DFT results

When BaTaO₂N in Pmc2₁ is calculated with GLLB-SC, the calculated offset of the lowest direct bandgap above the fundamental bandgap with the GLLB-SC functional is 0.00 eV.
When AgAl₃As₂Se₂ in P4̄m2 is calculated with GLLB-SC, the calculated offset of the lowest direct bandgap above the fundamental bandgap with the GLLB-SC functional is 0.00 eV.